We ran DFT-HSE06 on Ge₃Si (space group P-4m2) and found that its calculated smallest direct gap is 1.219 eV.

We ran DFT-PBE on Al₆GaAs₇ (space group R3m) (+3.38% [0001]/[1-100] shear strain) and found that its calculated smallest direct gap is 1.114 eV.

When SnSi3O8 (space group C2/m) (on the lattice of GeSi3O8) is calculated with HSE06@PBE, the calculated smallest direct gap is 6.116 eV.

We ran DFT-PBE on vacancy-ordered double perovskite TiCs₂Cl₆ and found that its calculated smallest direct gap is 2.297 eV.

We ran HSE06@PBE on AlP (space group R-3m) (at a pressure of 12 GPa) and found that its calculated smallest direct gap is 1.178 eV. Measurements on AlP (F-43m) at ambient pressure find a smallest direct gap of 3.62 eV.

We ran HSE06@PBE on BaCaSn2O6 (space group P4/mmm) and found that its calculated smallest direct gap is 3.730 eV.

We ran DFT-PBE on ZrHfSr₂O₆ (space group Amm2) (at a pressure of 12 GPa) and found that its calculated smallest direct gap is 3.858 eV.

When Al₂Ga₃InAs₆ (space group C2) (+1.8% [001]/[010] shear strain) is calculated with HSE06@PBE, the calculated smallest direct gap is 1.118 eV.

We ran PBE0 on Ti₂SnPb₃O₉ (space group Cm) (+1% axial strain in the [010] direction) (remark: doubtful: the cell may not be fully relaxed) and found that its calculated smallest direct gap is 4.572 eV.

When TaSbO₅ (space group Pm) is calculated with DFT-HSE06, the calculated smallest direct gap is 3.209 eV.

When Sn₂Ge₂SSe₃ (space group Pm) (at a pressure of 2 GPa) is calculated with PBEsol0, the calculated smallest direct gap is 1.899 eV.

We ran DFT-HSE06 on Sn₂PbBaO₆ (space group Amm2) ((001) biaxial strain, ε = -1%) and found that its calculated smallest direct gap is 3.530 eV.